DFT results

At the r2SCAN meta-GGA level, Ba4AlSbO8 (Cmmm) shows a dimensionless Fröhlich coupling strength for electrons of 2.17, a stabilisation energy of the electron polaron of 128 meV, an electron effective mass including polaronic renormalisation of 0.73 m_e and a ⟨ħω_LO⟩ of 57 meV.